| compound | system | functional | remark | mean reaction energy of the molecules added between 0 and 0.7 per nm² [eV] | mean reaction energy of the molecules added between 0.7 and 1.3 per nm² [eV] | mean reaction energy of the molecules added between 1.3 and 2 per nm² [eV] | mean reaction energy of the molecules added between 2 and 2.7 per nm² [eV] | mean reaction energy of the molecules added between 2.7 and 3.4 per nm² [eV] | mean reaction energy of the molecules added between 3.4 and 4 per nm² [eV] |
|---|---|---|---|---|---|---|---|---|---|
| clean copper (111) surface | inhibitor layer of phenylphosphonic acid (bound by PhPO3H2 → PC6H6O3* + ½ H2), lateral cell area: 1.48 nm² | RPBE//r2SCAN+rVV10 | r2SCAN+rVV10 missed its lab check on layers' densities and losses | 0.58 | 0.43 | 0.07 | 0.59 | -0.53 | 0.21 |